First-principles data

Crystal, Space group, System, Functional, Remark, Result, measured
BaO3Ti, Pm-3m, -, r2SCAN, -, calculated band gap 2.39 eV, "band gap = 3.41 eV (thermal gap from high-temperature equilibrium conductivity (above 600 C), conductivity minimum vs PO2)"
HfN3TiZr, P3m1, "neutral point defect C_i, 24-atom cell, μi = μi(pure element)", LDA, doubtful: it includes the strain energy of another functional's geometry, formation energy 4.02 eV, -
Pb4SSeTe2, R3m, "point defect As_S, 1 in every 4 substituted", r2SCAN, doubtful: it includes the strain energy of another functional's geometry, substitution energy 1.66 eV, -
Sn, Ia-3, -, PBEsol, -, lattice constant a 7.930 Å; density 6.326 g/cm³; mean distance to the nearest neighbour 2.842 Å; shortest distance between two atoms other than H 2.842 Å, "Sn (A5, I41/amd): density = 7.3 g/cm³ (298 K)"
Pb5S3SeTe, R3m, -, MACE-MPA-0 (machine-learned potential), -, volume 29.4 Å³ per atom, -
Y2ScAlO6, R3, "neutral O vacancy (next to 1 Al, 1 Sc and 2 Y), 40-atom cell, from the pure elements", PBEsol, -, formation energy 6.62 eV, -
ClCsFRb(110) slab, P4mm, film thickness 6.3 Å, LDA, -, ionization energy 5.93 eV, -
LaO3Y, R32, "point defect Sr_Y, 1 in every 6 substituted", r2SCAN+rVV10, -, substitution energy 4.41 eV, -